First-principles data

[r²SCAN] Sr3Al2Ge2 (space group Immm): shear modulus = 33 GPa, Young modulus = 80 GPa
[DFT-LDA] (11-20)-oriented RbAuZn surface (space group P-3m1, trigonal): work function φ = 3.10 eV